According to r²SCAN+rVV10 on r²SCAN geometries, gallium interstitial in hydrogenated silicon nitride glass (SiN:H), 20 at.% hydrogen (charge +2, Fermi level at the gap centre, ⟨lowest-energy site⟩ averaged over the simulation cells) (remark: not checked against measurements; the glass is a bond-switching model; charge or spin leaves the guest in some cells; the guest binds to a flaw of the glass in some cells) has an E_sol vs. bulk Ga of 3.07 eV and a solution energy relative to a free Ga atom of 0.04 eV. According to optB86b-vdW on r²SCAN geometries, Zn on Si's site in MoSi2 [I4/mmm] (rich limits set by the pure elements or spontaneous vacancies, ignoring other compounds) (remark: not checked against measurements; may not be converged with the cell's size) has a Zn impurity formation energy in the Mo-rich limit, referenced to bulk Zn of 0.19 eV and a Zn impurity formation energy in the Si-rich limit, referenced to bulk Zn of 0.88 eV.